Computed values

| Crystal | Method | Areal energy density of the interface [J m⁻²] |
|---|---|---|
| β-Ga$_{2}$O$_{3}$(001) covered by YRh | r2SCAN | -2.43 |
| AlGaAs$_{2}$(001) covered by W | r2SCAN | 2.09 |
| Zr5Pb3 on AlGaN2(0001) | r2SCAN | 1.00 |
| H-terminated diamond(110) covered by NiSi | r2SCAN | 0.84 |
| ZrOs on 3C-SiC(110) | r2SCAN | 2.18 |
| YGa on AlP(110) | r2SCAN | -0.20 |
| InAlAs$_{2}$(110) covered by NiSb$_{2}$ | r2SCAN | 0.87 |
| MoP on c-BN(001) | r2SCAN | 5.08 |
| TiS on Ge(111) | r2SCAN | 0.80 |
| Cd$_{2}$SeTe(001) covered by Au$_{2}$Ga | r2SCAN | 0.52 |
| InAlAs$_{2}$(110) covered by NbO | r2SCAN | -0.28 |
| c-BN(110) covered by RhSn | r2SCAN | 3.70 |